At the r2SCAN+rVV10 with HSE06 band edges level, 1L-CdPSe3/1L-MoSi2N4 (remark: this method failed a lab check: barrier for holes) shows a valence band step from CdPSe3 to MoSi2N4 of 0.230 eV.

According to r2SCAN+rVV10 with HSE06 band edges, trigonal Ge2Sb2Te5(0001)/tetragonal Ba4As2O(001) has a valence band step from Ba4As2O to Ge2Sb2Te5 of 0.02 eV and a conduction band step from Ba4As2O to Ge2Sb2Te5 of -0.78 eV.

At the r2SCAN with HSE06 band edges level, a Hf contact on BeTe(001) (remark: this method failed a lab check: a barrier's change between two contacts on one III–V crystal; this method failed a lab check: a barrier's change between two nitrides or other such compounds on Si or Ge) shows an n-type Schottky barrier of 1.02 eV and a p-type Schottky barrier of 1.39 eV.

At the r2SCAN+rVV10 level, P63/mmc WB2(0001) on P21/m ZrSe3(001) shows a shortest interatomic distance across the interface of 2.48 Å and an interface dipole of 0.25 eV.

At the r2SCAN+rVV10 level, the Pd(111)–Mo2C(111) interface shows a work of separation W_sep of 3.83 J/m2, an interfacial work of adhesion (bounded above by 2γ of the metal) of 3.78 J/m2, a contact angle of 0 degrees and an interfacial separation of 1.57 Å.

At the r2SCAN with HSE06 band edges level, an YSi contact on Si(110), with segregated In (remark: this method failed its lab check) shows an n-type Schottky barrier of 0.60 eV and a p-type Schottky barrier of 0.52 eV.

According to r2SCAN+rVV10 with HSE06 band edges, tetragonal Hf2Si(101) on an orthorhombic BiF3(010) substrate (remark: this method failed a lab check: a barrier's change between two metals on one substrate) has a p-type Schottky barrier of 3.71 eV.

According to r2SCAN+rVV10 with HSE06 band edges, Fd-3m ZnAl2O4(100) on I-42m Cu2ZnGeSe4(001) has a valence band step from Cu2ZnGeSe4 to ZnAl2O4 of -3.19 eV and a conduction band step from Cu2ZnGeSe4 to ZnAl2O4 of 2.05 eV.